compound & symmetry & method & remark & top optical phonon [cm⁻¹] \\
\hline
InAl$_2$ & P$\bar{3}$m1, no. 164 & GGA-PBEsol & without LO-TO splitting & 266 \\